First-principles data

Compound; Case; Functional; Shortest bond from adsorbate Ta to surface Rh [Å]; Shortest bond from adsorbate F to surface Rh [Å]; Largest Ta-F bond length change, adsorbed minus free molecule [Å]
Rh(111) with adsorbed TaF5 and no other surface species or termination layer; associative (non-dissociative) adsorption at 1.01 nm⁻²; r2SCAN+rVV10; 2.65; 2.19; 0.146